Simulation summary

With r2SCAN meta-GGA, we obtain for a complex of a substitutional Cl impurity at the O site and a substitutional Cl impurity at the O site in α-aluminum oxide (charge +2) (remark: such values missed their lab check, which had only other elements) an initial-state Al 2p core-level binding energy shift relative to the pristine crystal for an atom 1.8 Å from the defect center of 1.29 eV, an initial-state Al 2p BE shift vs. pristine bulk (one atom at 2.7 Å from the defect center, lower-valued of 2 distinct environments there) of 0.76 eV, an Al 2p BE(defective) − BE(pristine), initial state only, single atom, higher-valued of 2 kinds of site at 2.7 Å from the defect centre of 0.86 eV, an initial-state Al 2p core-level binding energy shift relative to the pristine crystal for an atom 3.0 Å from the defect center of 0.72 eV, an initial-state Al 2p core-level binding energy shift relative to the pristine crystal for an atom 3.3 Å from the defect center of 0.72 eV and an initial-state Al 2p core-level binding energy shift relative to the pristine crystal for an atom 3.7 Å from the defect center of 0.59 eV.